DFT results

According to HSE06, SnGeC₄ [No. 156] has a formation energy of 1.13 eV per atom. According to r2SCAN, Cs2TaOI4Br [I4mm] (remark: doubtful) has an electron effective mass of 0.97 electron masses. According to LDA, BaCaMg₄Sb₂Bi₂ [No. 8] (remark: doubtful) has an electron effective mass of 0.27 electron masses. According to PBEsol, Bi₂Si₂O₇ [No. 12] (under 6 GPa) has a lowest optical phonon at the zone centre (negative if imaginary) of 60.46 cm⁻¹, a mean electronic relative permittivity of 4.371 and a long-wavelength refractive index (mean over directions) of 2.091.